Calculations on trigonal CaSb2O6(11-20) on monoclinic MgWO4(010) with r2SCAN+rVV10 yield a work of interfacial separation of 1.28 J/m², a minimum distance across the interface d_min of 1.95 Å and an interface dipole of 0.766 eV.
With r2SCAN+rVV10, we obtain for rutile RuO2(110) on TiO2(110) [P4_2/mnm] (remark: this method failed a lab check: work of separation) a work of interfacial separation of 2.42 J/m².
Calculations on Pm-3m TbHg(110) on Fm-3m ScSe(100) with r2SCAN+rVV10 yield a work of interfacial separation of 1.28 J/m², a minimum distance across the interface d_min of 2.88 Å and a contact potential difference Φ(TbHg) − Φ(ScSe) of 0.697 eV.
With r2SCAN+rVV10, we obtain for bcc W(100) on rock-salt MgO(100) (remark: this method failed a lab check: work of separation) a work of interfacial separation of 0.957 J/m².
Calculations on tetragonal Zr2Si(001) on cubic TaN(100), lattice match 2 with r2SCAN+rVV10 yield a work of interfacial separation of 3.58 J/m², a minimum distance across the interface d_min of 1.83 Å and a contact potential difference Φ(Zr2Si) − Φ(TaN) of 0.992 eV.
Calculations on P-3m1 MgI2(01-11) on Pnma CsPbBr3(010) with r2SCAN+rVV10 yield a work of interfacial separation of 0.377 J/m², a minimum distance across the interface d_min of 2.70 Å and an interface dipole of 0.466 eV.
With r2SCAN+rVV10, we obtain for cubic BaO(100) on monoclinic Ta2O5(110) a work of interfacial separation of 1.57 J/m², a minimum distance across the interface d_min of 1.93 Å and an interface dipole of -2.74 eV.
With r2SCAN+rVV10, we obtain for hexagonal Tc(0001) on rhombohedral LaAlO3(0001) (remark: this method failed a lab check: work of separation) a work of interfacial separation of 1.07 J/m².
Calculations on trigonal SrGeTeO6(11-20) on rhombohedral LiCoO2(10-14), lattice match 2 with r2SCAN+rVV10 yield a work of interfacial separation of 2.03 J/m², a minimum distance across the interface d_min of 1.83 Å and an interface dipole of 0.753 eV.
Calculations on WC-type MoP(10-10) on MoSi2-type TaNi2(112) with r2SCAN+rVV10 yield a work of interfacial separation of 4.19 J/m², a minimum distance across the interface d_min of 2.15 Å and a contact potential difference Φ(MoP) − Φ(TaNi2) of 1.53 eV.
With r2SCAN+rVV10, we obtain for cubic ZrRu(110) on hexagonal WC(10-11), lattice match 2 a work of interfacial separation of 4.56 J/m², a minimum distance across the interface d_min of 2.35 Å and a contact potential difference Φ(ZrRu) − Φ(WC) of 0.0561 eV.
With r2SCAN+rVV10, we obtain for F-43m AlSb(110) on I4/mmm Ca4Sb2O(001) a work of interfacial separation of 0.413 J/m², a minimum distance across the interface d_min of 2.87 Å and an interface dipole of 1.05 eV.
With r2SCAN+rVV10, we obtain for Pm-3m TlBr(110) on F-43m GaAs(110) a work of interfacial separation of 0.549 J/m², a minimum distance across the interface d_min of 2.63 Å and an interface dipole of -0.917 eV.
Calculations on F-43m GaN(110) on P42/mnm MgTa2O6(100) with r2SCAN+rVV10 yield a work of interfacial separation of 3.21 J/m², a minimum distance across the interface d_min of 1.87 Å and an interface dipole of -0.909 eV.
With r2SCAN+rVV10, we obtain for orthorhombic Na3AgO2(001) on cubic SrTiO3(100) a work of interfacial separation of 1.87 J/m², a minimum distance across the interface d_min of 2.02 Å and an interface dipole of -4.20 eV.
Calculations on D022 NbGa3(001) on cubic TaN(100) with r2SCAN+rVV10 yield a work of interfacial separation of 2.55 J/m², a minimum distance across the interface d_min of 2.23 Å and a contact potential difference Φ(NbGa3) − Φ(TaN) of 1.29 eV.
Calculations on half-Heusler NbFeSb(100) on tetragonal Pb2ZrTiO6(110) [perovskite (100)] with r2SCAN+rVV10 yield a work of interfacial separation of 1.79 J/m², a minimum distance across the interface d_min of 1.97 Å and an interface dipole of 0.758 eV.
Calculations on cubic RhSi(100) on trigonal SiO2(01-11) with r2SCAN+rVV10 (remark: this method failed a lab check: work of separation) yield a work of interfacial separation of 0.997 J/m².
With r2SCAN+rVV10, we obtain for hexagonal Ti(0001) on orthorhombic ScAlO3(110) (remark: this method failed a lab check: work of separation) a work of interfacial separation of 2.94 J/m².
Calculations on D03 Fe3Al(100) on AuCu3-type TmIn3(100) with r2SCAN+rVV10 yield a work of interfacial separation of 2.74 J/m², a minimum distance across the interface d_min of 2.65 Å and a contact potential difference Φ(Fe3Al) − Φ(TmIn3) of -0.202 eV.
Calculations on B2 PrMg(110) on cubic Dy2O3(110) with r2SCAN+rVV10 (remark: this method failed a lab check: work of separation) yield a work of interfacial separation of 1.87 J/m².
Calculations on hexagonal WB2(0001) on trigonal Sc2C(0001) with r2SCAN+rVV10 yield a work of interfacial separation of 4.30 J/m², a minimum distance across the interface d_min of 2.36 Å and a contact potential difference Φ(WB2) − Φ(Sc2C) of 2.26 eV.
Calculations on hexagonal La(0001) on chalcopyrite AgAlTe2(101) with r2SCAN+rVV10 (remark: this method failed a lab check: work of separation) yield a work of interfacial separation of 1.77 J/m².
With r2SCAN+rVV10, we obtain for Nb(110) deposited on TiAl-terminated Ti3AlN(111) a work of separation (WoS) of 4.58 J/m², an adhesion work (no more than twice the surface energy of the metal) of 4.58 J/m², a Young's contact angle of 32.2 ° and a metal–substrate distance of 2.30 Å.
Calculations on wurtzite-derived Zn2PN3(100) on cubic CdF2(110) with r2SCAN+rVV10 yield a work of interfacial separation of 1.30 J/m², a minimum distance across the interface d_min of 1.95 Å and an interface dipole of 0.00821 eV.
Calculations on hexagonal Mo2GaC(0001) on anti-PbCl2-type Cs2S(100) with r2SCAN+rVV10 (remark: this method failed a lab check: work of separation) yield a work of interfacial separation of 0.372 J/m².
With r2SCAN+rVV10, we obtain for γ′-Cu3Al(100) on bcc Nb(110) a work of interfacial separation of 3.96 J/m², a minimum distance across the interface d_min of 2.71 Å and a contact potential difference Φ(Cu3Al) − Φ(Nb) of 0.244 eV.
Calculations on orthorhombic Sr2Ta2O7(010) on half-Heusler LiAlSi(100) with r2SCAN+rVV10 yield a work of interfacial separation of 1.13 J/m², a minimum distance across the interface d_min of 1.79 Å and an interface dipole of -0.558 eV.
Calculations on I-42m Cu2HgGeS4(110) on F-43m CdSe(110) with r2SCAN+rVV10 yield a work of interfacial separation of 0.745 J/m², a minimum distance across the interface d_min of 2.31 Å and an interface dipole of 0.441 eV.
With r2SCAN+rVV10, we obtain for Pmmn Ag3Sn(100) on Fm-3m Au(111) a work of interfacial separation of 2.10 J/m², a minimum distance across the interface d_min of 2.90 Å and a contact potential difference Φ(Ag3Sn) − Φ(Au) of -0.719 eV.
Calculations on Pm-3m SrTiO3(110) on Fm-3m PbTe(110), fit 2 with r2SCAN+rVV10 yield a work of interfacial separation of 0.612 J/m², a minimum distance across the interface d_min of 2.40 Å and an interface dipole of -0.478 eV.
Calculations on Fm-3m Rh(111) on P63/mmc C(0001) with r2SCAN+rVV10 yield a work of interfacial separation of 0.687 J/m², a minimum distance across the interface d_min of 2.31 Å and a contact potential difference Φ(Rh) − Φ(C) of 0.827 eV.